Simulation summary

With HSE06, we obtain for a Si vacancy near the interface of SiO2 on Si(001) under 1.5% biaxial tension (2.1 Å into Si from interface 1, 4-fold Si-coordinated site) (remark: one site in one model; the defect moves or rebonds away from this site; includes a wider rearrangement of the stack; its rebonding leaves an atom further out short of a bond; this method missed its lab check; includes rebonding) a vertical level above valence band of Si (charge -1 to 0) of 0.12 eV, a relaxation energy after the vertical transition (charge -1 to 0) of 0.51 eV and a mass-weighted displacement ΔQ between the charge states (0/-1) of 2.9 amu^½ Å.

Calculations on a Si vacancy defect near the (001) Si/Si2N2O interface (7.8 Å into Si from interface 1, 4-fold Si-coordinated site) with HSE06 (remark: one site in one model; a nearby site is lower; a lower state of another sort isn't counted; this method missed its lab check) yield a vertical level above valence band of Si (charge +1 to 0) of 0.51 eV, a relaxation energy after the vertical transition (charge +1 to 0) of 0.46 eV and a mass-weighted displacement ΔQ between the charge states (+1/0) of 6.9 amu^½ Å.